DFT results

| crystal | space group | method | computed least direct gap by G0W0 with spin-orbit coupling [eV] | computed excess of the least direct gap over the band gap by G0W0 with spin-orbit coupling [eV] |
|---|---|---|---|---|
| Li2(NH3)2AsH | P1 | G₀W₀@r2SCAN (with r2SCAN's spin-orbit coupling added) | 3.93 | 0.06 |
| monoclinic ordered Cs0.5Na0.5BaHgTeSeF | C2/m | G₀W₀@r2SCAN (with r2SCAN's spin-orbit coupling added) | 2.66 | 0.09 |
| rhombohedral Bi8Mo7Se14S12 | R3 | G₀W₀@r2SCAN (with r2SCAN's spin-orbit coupling added) | 0.27 | 0.00 |
| triclinic NbTeSeI2 | P-1 | G₀W₀@r2SCAN (with r2SCAN's spin-orbit coupling added) | 1.78 | 0.11 |